## ε-Cu3Sn [Pmmn, no. 59]
PBEsol results
remark: without LO-TO splitting
ω_max(Γ): 224 cm^-1

## MgTe4Y2 [R-3m, no. 166]
r2SCAN+D3(BJ) results
mean atomic volume: 32.0 Å³ per atom

## Sr4InGa5Si2 [Imm2]
PET-OMat-S (machine-learned potential) results
remark: without LO-TO splitting
ω_max(Γ): 275 cm^-1

## GeHfN4Sn2 [Cm, no. 8]
r²SCAN results
mean atomic volume: 15.4 Å³ per atom

## S2SiSnTe2 [P2_1, no. 4]
HSE06+D3(BJ) results
formation energy from the elements: -0.35 eV per atom

## MgO4Sc2 [Fd-3m, no. 227]
G0W0+BSE results
binding energy of the lowest Q = 0 exciton: 0.655 eV
index of refraction at 589 nm (excitons included): 1.957

## La4S3Se3 [Pmc2_1, no. 26]
HISS results
mean atomic volume: 26.7 Å³ per atom

## GaIn2Sb3 [Imm2, no. 44]
r²SCAN results
mean atomic volume: 33.0 Å³ per atom

## In6Ir [P4/mmm, no. 123], -3% isotropic strain within the (001) plane
PET-OMAD-S (machine-learned potential) results
remark: without LO-TO splitting
ω_max(Γ): 176 cm^-1

## Li2HfZn2In [I4/mmm]
r²SCAN results
formation energy from the elements: -0.19 eV per atom

## Hf2CuH2 [I4/mmm]
SevenNet-0 (machine-learned potential) results
remark: doubtful: it relaxed to a cell whose proportions differ from the given one's by over 8%
polycrystalline shear modulus in the Voigt-Reuss-Hill approximation: 20.82 GPa
E_Hill: 58.99 GPa
single-crystal elastic constant C11: 160.1 GPa
single-crystal elastic constant C12: 119.2 GPa
single-crystal elastic constant C13: 111.7 GPa
single-crystal elastic constant C33: 112.0 GPa

## CaAu2Al [P63/mmc]
PBEsol results
single-crystal elastic constant C33: 71.00 GPa
single-crystal elastic constant C44: 40.13 GPa
isotropic Poisson ratio (VRH): 0.281
polycrystalline longitudinal sound velocity: 3.558 km/s
speed of sound (shear waves, polycrystal): 1.965 km/s
elastic Debye temperature θD: 239.5 K

## ZrTiRu2N4 [Pmmm]
r²SCAN results
mean atomic volume: 10.3 Å³ per atom

## HfNb5 [Cmmm, no. 65]
PBEsol results
mass density: 9.846 g/cm3
mean nearest-neighbor separation: 2.827 Å
cell length a: 4.661 Å
unit-cell parameter b: 9.953 Å
c-axis length: 4.675 Å
⟨d⟩ from the Hf site to its 8 NNs: 2.899 Å

## Fe2Ni [Fd-3m, no. 227]
optB86b-vdW results
formation energy from the elements: 0.18 eV per atom

## BaTaNbO6 [Cm], -0.75% uniaxial strain along [001]
PBEsol results
mean atomic volume: 15.4 Å³ per atom

## AlAs2Ga3P2 [Pmm2, no. 25], at p = 1 GPa
HSE06 results
calculated energy band gap: 1.86 eV

## PPdSr [P6_3/mmc, no. 194]
HSE03+SOC results
mean atomic volume: 22.0 Å³ per atom

## GaNb6Ti [Amm2, no. 38]
r²SCAN results
cell length a: 3.386 Å
unit-cell parameter b: 9.086 Å
c-axis length: 9.125 Å
mass density: 7.986 g/cm3
mean nearest-neighbor separation: 2.820 Å

## Ni2PdIn [P4/mmm], on the lattice of Ni2AuIn
HSE06 results
calculated energy band gap: 0.00 eV

## Sn5Sr [P6/mmm, no. 191]
HSE06 results
remark: doubtful: it includes the strain energy of another functional's geometry
formation energy from the elements: -0.20 eV per atom

## Ga2Al2BAs5 [R3m], +1.5% biaxial strain in the (10-10) plane, other dimensions held
rev-vdW-DF2 results
remark: doubtful: the gap is so narrow that the bands may be crossed or inverted
calculated minimum direct band gap: 0.098 eV

## Ga2LaZn [R-3m, no. 166]
PBEsol results
remark: without LO-TO splitting
ω_max(Γ): 204 cm^-1

## Cu2SnS3 [Cc]
HSE06 results
calculated energy band gap: 0.54 eV